Calculated properties

When an O vacancy near the interface of amorphous HfO2 on amorphous Al2O3 (0.9 Å into the amorphous Al2O3 from interface 1) is calculated with HISS (remark: one site in one model; shallow levels aren't counted; a lower structure may be missing), the lowest-formation-energy charge state with the Fermi level at the valence band edge of amorphous HfO2 is 2 e and the thermodynamically stable charge state for EF at the a-HfO2 CBM is 0.00 e.